Calculated properties

KYTe$_2$ (P$\bar{3}$m1) | SG4 (remark: without LO-TO splitting) | top zone-centre optical mode: 191 cm^-1
La$_2$Rh (R$\bar{3}$m), -0.8% biaxial strain in the (0001) plane | r²SCAN (remark: without LO-TO splitting) | top zone-centre optical mode: 129 cm^-1
MnSn (P6/mmm) | HSE06 (remark: doubtful; without LO-TO splitting) | top zone-centre optical mode: 243 cm^-1
InAlSe$_2$Te (Cm), +0.8% biaxial strain in the (001) plane | r²SCAN+D3(BJ) (remark: without LO-TO splitting) | top zone-centre optical mode: 317 cm^-1
CdHg$_3$STe$_3$ (Amm2), -0.8% biaxial strain in the (001) plane | Stillinger-Weber (force field) (remark: without LO-TO splitting) | top zone-centre optical mode: 336 cm^-1
B2 RuAl (Pm$\bar{3}$m), -3% uniaxial strain along [111] | CHGNet 0.3.0 (machine-learned potential) (remark: without LO-TO splitting) | top zone-centre optical mode: 232 cm^-1
VW (Fd$\bar{3}$m), +0.75% biaxial strain in the (111) plane | PBEsol (remark: without LO-TO splitting) | top zone-centre optical mode: 290 cm^-1
Mg$_2$Cd$_3$S$_3$Te$_2$ (R3m) | PET-OMat-S (machine-learned potential) (remark: without LO-TO splitting) | top zone-centre optical mode: 351 cm^-1
V$_3$S$_2$ (I4/mmm) | vdW-DF2 (remark: without LO-TO splitting) | top zone-centre optical mode: 372 cm^-1
Ti3C2N (P-3m1), on the lattice of Zr3C2N | r²SCAN (remark: without LO-TO splitting) | top zone-centre optical mode: 511 cm^-1
MgSc$_2$C (R$\bar{3}$m) | HSE12s (remark: without LO-TO splitting) | top zone-centre optical mode: 499 cm^-1
CaMgLaGa (F$\bar{4}$3m) | PBEsol+D3 (remark: without LO-TO splitting) | top zone-centre optical mode: 221 cm^-1